Calculated properties

MgAg2SiTe4 (I-42m), (100) surface, 6.3 Å film / r²SCAN (remark: doubtful: the cells may differ in a second way, such as a distortion that only some of them made, so their differences needn't come from the stated change) / γ_surf: 0.2 J m⁻²
HgAg₂GeS₂Se₂ (Fmm2, No. 42), Bi_Se defect, 1-in-8 replacement / GGA-PBEsol / substitutional energy: 1.1 eV
Mg2SiO4 (P-3m1), Nb substituting for Si, 1 in 6 / PET-OMat-S (machine-learned potential) / substitutional energy: 2.8 eV
TaNbRu4Rh2 (P4/mmm) / optPBE-vdW / density of states N(E) averaged over approximately E_F ± 0.4 eV: 0.955 states/eV per atom
SbGaTe₃ (P2₁/m, No. 11), two-dimensional structure, N = 2 layers / SCAN+rVV10 / calculated minimum direct band gap: 0.538 eV
Al₄Zn₄Mg₅ (I4/m, No. 87) / HSE (remark: doubtful: it includes the strain energy of another functional's geometry) / formation energy from the elements: 0.0 eV atom⁻¹
PbTi₂Ba₃O₉ (P3̄m1, No. 164), F_O defect (next to 2 Ti), 1-in-18 replacement / GGA-PBEsol / calculated maximum bandgap in the neighbourhood of the Fermi energy: 1.513 eV / calculated occupied-unoccupied gap: 0.000 eV
TaNbWRu (F-43m), (110) surface, 4.5 Å film / GGA-PBEsol / vacuum work function: 4.5 eV
PdSe2 (Pa-3), Cd substituting for Pd, 1 in 8 / r²SCAN / substitutional energy: -0.2 eV
ordered InP₀.₇₅As₀.₂₅, (112̄0) slab, approx. thickness: 10 Å, orientation: {110} (parent cubic basis), substitution: Sb for outermost As / PBEsol+D3(BJ) / CBM depth below vacuum: 4.0 eV
Y₃Sb₂S (P3̄m1, No. 164), Ge_Sb defect, 1-in-8 replacement / r2SCAN+rVV10+SOC / density of states N(E) averaged over approximately E_F ± 0.4 eV: 0.248 states/eV per atom
MnYGe, (001) slab, approximately 14 Å thick, indexed in the ordered unit cell, with Mg on the outermost Y sites / HISS (remark: doubtful) / vacuum work function: 3.5 eV